{"formula": "Tl3AsS4 fangite", "case": "geometry from r2SCAN plus rVV10 nonlocal correlation", "xc": "r2SCAN+rVV10 with independent particles and HSE06's gap, where absorption reaches 1 per μm", "calculated optical band gap energy [eV]": 2.57, "measured": "band gap 1.8 eV"}